Crystal, Space group, System, measured, Theory, Remark, Result
hexagonal-diamond Ge(11-20) slab, "P63/mmc, no. 194", "6.0 Å film, hydrogen-capped", -, PBEsol, -, electron affinity 3.1 eV
RuIrCo, "P3m1, no. 156", -, -, MACE-MPA-0 (machine-learned potential), -, formation energy 0.1 eV/atom
beta-Si3N4(0001) slab, -, 7.3 Å film, "Si3N4 (phase not stated): mean surface energy = 1.8 J/m² (powder, clean, not oxidised)", LDA, doubtful: it includes the strain energy of another functional's geometry, surface energy 3.1 J/m2
anti-CdCl2-type Cs2O, -, "point defect N_O, 8.33% N", -, PBEsol, -, net spin moment of the cell 0.999 μB; largest spin moment on one atom 0.595 μB
ScZn2, I41/amd, "(001) surface, 5.9 Å film", -, PBE, -, mean distance to the nearest neighbour 2.740 Å; distance between the film's outermost nuclei 3.876 Å; shortest distance between two atoms 2.674 Å
Sr2GaVO6, Fm-3m, "neutral Ga-on-V antisite, 40-atom cell", -, r2SCAN, doubtful, net spin moment of the cell 0.039 μB
rutile SnO2, -, -, band gap = 3.62 eV (300 K), HSE06, -, calculated smallest direct gap 2.403 eV
ScInAlAs3, P3m1, "neutral In interstitial, 24-atom cell, from the pure elements", -, PET-OMat-S (machine-learned potential), -, formation energy 1.0 eV
YZnPO(11-20) slab, "R-3m, no. 166", 7.7 Å film, -, PBEsol, -, mean distance to the nearest neighbour 2.252 Å; distance between the film's outermost nuclei 6.246 Å; shortest distance between two atoms 2.148 Å
Fe2Co3Ni3, "P-4m2, no. 115", -, -, EAM (force field), -, shear modulus (Hill average) 60.31 GPa; Young's modulus (Hill average) 160.7 GPa; elastic constant C11 193.3 GPa; elastic constant C12 143.5 GPa; elastic constant C13 143.2 GPa; elastic constant C33 192.8 GPa
InGa3Se2S2, "P3m1, no. 156", "point defect As_Se (site 2 of 2), 1 in 8", -, PBE+D3(BJ), doubtful, net spin moment of the cell 0.214 μB; largest spin moment on one atom 0.027 μB
InTe, "R3m, no. 160", "2D form, 1 layer", -, HSE06@PBE, -, ionization energy 5.8 eV